Computed values

r²SCAN+rVV10 gives the band of the bend of NH bonded to two Si (the lower in wavenumber of 2 such; 2 modes per cell) at the reacting site before the step N-H* + MoCl5 → N-MoCl4* + HCl on β-Si3N4(0001) with 6.0 NH2/nm² and 6.0 NH/nm² (1.5 nm² cell) (remark: such values missed their lab check in r2SCAN+rVV10) a harmonic wavenumber (intensity-weighted mean) of 778 cm-1. DFT-PBEsol gives the band of the bend of OH bonded to Hf (one mode per cell) at the reacting site before the step (O)2HfCl2* + H2O → (O)2HfCl(OH)* + HCl (earlier: HfCl4 binds at O-H and loses Cl as HCl, then the grafted group loses Cl as HCl to another O-H) on hydroxylated monoclinic HfO2(-111) slab carrying 2.3 bridging and 2.3 terminal OH groups per square nanometer (1.3 nm² cell) (remark: such values missed their lab check in r2SCAN+rVV10) a harmonic wavenumber of 684 cm-1. rev-vdW-DF2 predicts that the band of the antisymmetric Si-H stretch of SiH3 bonded to Si (2 modes per cell) at the reacting site after the step SiH4(g) → SiH3* + H* (at an adatom and the nearest rest atom (bare Si and bare Si)) on clean Si(111)-2×2 with adatoms (1.5 nm² cell) (remark: the product may have lower forms) has a harmonic wavenumber (intensity-weighted mean) of 2132 cm-1. rev-vdW-DF2 predicts that the band of the Si-O stretch of OH bonded to Si (mixed with the bend of OH bonded to Si; motion of the slab's own bonds; the lower in wavenumber of 2 such; one mode per cell) at the reacting site after the step Hf-O-H* + ZrCl4 → Hf-O-ZrCl3* + HCl (earlier: HfCl4 binds at O-H and loses Cl as HCl, then H2O replaces the grafted group's Cl with OH, releasing HCl (three times)) on SiO2(101) (α-cristobalite, 4.9 single silanols/nm²) (1.6 nm² cell) (remark: such values missed their lab check in r2SCAN+rVV10; the product may have lower forms) has a harmonic wavenumber of 890 cm-1. HSE06 at r²SCAN's lattice gives the V_{Ga}-H_{i} complex in hexagonal gallium nitride (charge -2, Cs symmetry, local vibrational mode: the 3rd highest of 4, a bend or wag of H across its bond to N) a harmonic wavenumber of 1053 cm-1. DFT-r2SCAN gives N on O's site in anatase TiO2 (I41/amd) (charge -1, C2v symmetry, local vibrational mode: the only one) (remark: its lab check passed, but had no case like this; may lie within the host's longitudinal optical band) a harmonic wavenumber of 908 cm-1. PBEsol at r²SCAN's lattice predicts that the N_{i}-O_{i} complex in 4H-silicon carbide (4H polytype, charge -1, Cs symmetry, local vibrational mode: the highest of 5, mainly a stretch of C-N) has a harmonic wavenumber of 1255 cm-1. PBEsol at r²SCAN's lattice gives interstitial H next to interstitial H in α-Al2O3 (R-3c) (charge 0, Ci symmetry, local vibrational mode: the 3rd highest of 5, a hindered rotation of H2, far from harmonic) a harmonic wavenumber of 1255 cm-1.